Calculated properties

crystal & case & theory & remark & total electron-impact ionization cross section at 70 eV [Å²] & total electron-impact ionization cross section at 100 eV [Å²] & total electron-impact ionization cross section at 200 eV [Å²] & total electron-impact ionization cross section at 500 eV [Å²] & total electron-impact ionization cross section at 1000 eV [Å²] \\
\hline
gaseous BCl2(StBu) & name: (tert-butanethiolato)dichloroborane & binary-encounter-Bethe (BEB) theory on G0W0 levels//ωB97X-D3(BJ) & not checked against measurements & 23.8 & 22.8 & 17.6 & 10.1 & 6.06 \\
gaseous SiMe3(SH) & name: trimethyl(sulfanyl)silane & binary-encounter-Bethe (BEB) theory on G0W0 levels//ωB97X-D3(BJ) & not checked against measurements & 17.4 & 16.5 & 12.5 & 7.12 & 4.25 \\
gaseous Ti(OMe)4(NHMe2) & name: (dimethylamine)tetramethoxotitanium & binary-encounter-Bethe (BEB) theory on G0W0 levels//ωB97X-D3(BJ) & not checked against measurements & 33.1 & 32.8 & 26.7 & 16.0 & 9.79 \\
gaseous Se(OH)(OMe) & name: hydroxo(methoxo)selenium & binary-encounter-Bethe (BEB) theory on G0W0 levels//ωB97X-D3(BJ) & not checked against measurements & 10.8 & 10.6 & 8.60 & 5.12 & 3.12 \\
gaseous nBu & name: butyl radical & binary-encounter-Bethe (BEB) theory on G0W0 levels//ωB97X-D3(BJ) & not checked against measurements & 11.9 & 11.5 & 8.98 & 5.21 & 3.14 \\
gaseous RuOBr3 & name: tribromooxoruthenium & binary-encounter-Bethe (BEB) theory on G0W0 levels//ωB97X-D3(BJ) & not checked against measurements & 18.9 & 18.1 & 14.2 & 8.23 & 4.97 \\
gaseous TaHF3 & name: trifluorohydridotantalum & binary-encounter-Bethe (BEB) theory on G0W0 levels//ωB97X-D3(BJ) & not checked against measurements & 8.01 & 8.32 & 7.34 & 4.73 & 2.98 \\
gaseous SnH3 & name: tin trihydride & binary-encounter-Bethe (BEB) theory on G0W0 levels//ωB97X-D3(BJ) & not checked against measurements & 5.76 & 5.18 & 3.67 & 1.97 & 1.15 \\
gaseous CuH(vtms) & name: hydrido(vinyltrimethylsilane)copper & binary-encounter-Bethe (BEB) theory on G0W0 levels//ωB97X-D3(BJ) & not checked against measurements & 21.5 & 21.2 & 17.6 & 10.9 & 6.81 \\
gaseous SiH3 & name: silyl radical & binary-encounter-Bethe (BEB) theory on G0W0 levels//ωB97X-D3(BJ) & not checked against measurements & 4.94 & 4.51 & 3.26 & 1.78 & 1.05 \\
gaseous AsEt3 & name: triethylarsine & binary-encounter-Bethe (BEB) theory on G0W0 levels//ωB97X-D3(BJ) & not checked against measurements & 23.0 & 21.9 & 16.9 & 9.66 & 5.80 \\
gaseous NbPhCl4 & name: tetrachloro(phenyl)niobium & binary-encounter-Bethe (BEB) theory on Hartree-Fock orbitals with an ωB97M-V threshold & not checked against measurements & 27.4 & 26.6 & 21.0 & 12.3 & 7.42 \\
gaseous ScH(NEtMe)2 & name: bis(ethylmethylamido)hydridoscandium & binary-encounter-Bethe (BEB) theory on G0W0 levels//ωB97X-D3(BJ) & not checked against measurements & 28.1 & 27.2 & 21.4 & 12.5 & 7.53 \\
gaseous MoF2(OH) & name: difluoro(hydroxo)molybdenum & binary-encounter-Bethe (BEB) theory on G0W0 levels//ωB97X-D3(BJ) & not checked against measurements & 9.10 & 9.41 & 8.23 & 5.24 & 3.29 \\
gaseous MoSF2 & name: difluorosulfidomolybdenum & binary-encounter-Bethe (BEB) theory on G0W0 levels//ωB97X-D3(BJ) & not checked against measurements & 10.5 & 10.5 & 8.79 & 5.41 & 3.35 \\
gaseous RhCl(CO) & name: carbonylchlororhodium & binary-encounter-Bethe (BEB) theory on G0W0 levels//ωB97X-D3(BJ) & not checked against measurements; a ground state's spin is unsure & 12.4 & 12.2 & 9.94 & 5.99 & 3.67 \\
gaseous AlH2(NiPr2) & name: (diisopropylamido)dihydridoaluminium & binary-encounter-Bethe (BEB) theory on G0W0 levels//ωB97X-D3(BJ) & not checked against measurements & 24.0 & 23.1 & 17.9 & 10.4 & 6.23 \\
gaseous Hf(OMe)4(PMe3) & name: tetramethoxo(trimethylphosphine)hafnium & binary-encounter-Bethe (BEB) theory on Hartree-Fock orbitals with an ωB97M-V threshold & not checked against measurements & 32.9 & 32.6 & 26.5 & 15.8 & 9.67 \\
gaseous GaMe3(thf) & name: trimethyl(tetrahydrofuran)gallium & binary-encounter-Bethe (BEB) theory on G0W0 levels//ωB97X-D3(BJ) & not checked against measurements & 25.9 & 25.3 & 20.3 & 12.2 & 7.48 \\
gaseous BCl2(iPr-amd) & name: dichloro(N,N'-diisopropylacetamidinato)borane & binary-encounter-Bethe (BEB) theory on G0W0 levels//ωB97X-D3(BJ) & not checked against measurements & 35.5 & 34.4 & 27.0 & 15.7 & 9.48 \\
gaseous SOI2 & name: diiodooxosulfur & binary-encounter-Bethe (BEB) theory on G0W0 levels//ωB97X-D3(BJ) & not checked against measurements & 15.3 & 14.3 & 10.8 & 6.08 & 3.62 \\
gaseous ZnS & name: zinc monosulfide & binary-encounter-Bethe (BEB) theory on G0W0 levels//ωB97X-D3(BJ) & not checked against measurements & 8.25 & 7.74 & 6.09 & 3.75 & 2.37 \\
gaseous InMe3(py) & name: trimethyl(pyridine)indium & binary-encounter-Bethe (BEB) theory on G0W0 levels//ωB97X-D3(BJ) & not checked against measurements & 28.4 & 27.5 & 21.9 & 13.0 & 7.90 \\
gaseous MoCl3(NEtMe) & name: trichloro(ethylmethylamido)molybdenum & binary-encounter-Bethe (BEB) theory on G0W0 levels//ωB97X-D3(BJ) & not checked against measurements & 26.8 & 25.8 & 20.2 & 11.7 & 7.06 \\